First-principles data

DFT-LDA predicts that AgPt3 in Pmmm (on the lattice of RhPt3) has a calculated bandgap of 0.00 eV.

DFT (r2SCAN) gives Sr₂AuP in Fm3̄m, #225 a calculated bandgap of 0.83 eV.